Al$_2$O$_3$-HfO$_2$-TiO$_2$ glass (molar ratio 40.8:43.7:15.5)
functional: r2SCAN meta-GGA
remark: a learned potential made the glass
ε$_s$: 13.6

amorphous Zr50Ti40Nb10 oxide
functional: r2SCAN+rVV10
remark: a learned potential made the glass
density (d): 4.740 g/cc
elastic modulus (E): 119 GPa
mean cation coordination number: 6.15
average bond length: 2.047 Å
formation energy: -3.41 eV per atom

Te$_{61}$Ge$_{25}$Se$_{14}$ glass
functional: r2SCAN+rVV10
remark: a learned potential made the glass
density (d): 5.270 g/cc
elastic modulus (E): 19.6 GPa
mean coordination: 2.55
average bond length: 2.628 Å
formation energy: 0.0162 eV per atom

Te$_{43}$Ge$_{30}$Se$_{17}$P$_{10}$ glass
functional: r2SCAN with HSE06's shift
remark: a learned potential made the glass
RI at 1550 nm: 4.039

Se$_{59.2}$Ge$_{21}$Te$_{19.8}$ glass
functional: r2SCAN+D3
remark: a learned potential made the glass
formation energy: -0.0892 eV per atom

SiO$_{0.71}$N$_{0.86}$ glass
functional: r2SCAN meta-GGA
remark: a learned potential made the glass
ε$_s$: 6.88

Al$_{0.47}$B$_{0.34}$Si$_{0.19}$O$_{1.48}$N$_{0.08}$ glass
functional: r2SCAN+rVV10
remark: a learned potential made the glass
density (d): 2.590 g/cc
elastic modulus (E): 95.9 GPa
mean cation coordination number: 3.90
average bond length: 1.658 Å
formation energy: -2.81 eV per atom

Ga$_2$O$_3$-SiO$_2$-WO$_3$ glass (molar ratio 34.2:38.9:26.8)
functional: r2SCAN meta-GGA
remark: a learned potential made the glass
ε$_s$: 6.97

Sb$_{50}$Se$_{39}$As$_{11}$ glass
functional: r2SCAN with HSE06's shift
remark: a learned potential made the glass; this method failed a lab check: Tauc gap, between like materials
computed band gap energy by the Tauc method: 0.652 eV

SiO$_2$-MgO-B$_2$O$_3$ glass (molar ratio 64.9:30.4:4.7)
functional: r2SCAN meta-GGA
remark: a learned potential made the glass
ε$_s$: 5.49

amorphous W50B40Ti10
functional: r2SCAN meta-GGA
remark: a learned potential made the glass
density (d): 13.79 g/cc
mean coordination: 11.3
average bond length: 2.581 Å
formation energy: -0.0709 eV per atom

HfO$_2$-La$_2$O$_3$-Ta$_2$O$_5$ glass (molar ratio 94.7:2.6:2.6)
functional: r2SCAN+rVV10
remark: a learned potential made the glass
density (d): 9.072 g/cc
elastic modulus (E): 143 GPa
mean cation coordination number: 6.37
average bond length: 2.117 Å
formation energy: -3.70 eV per atom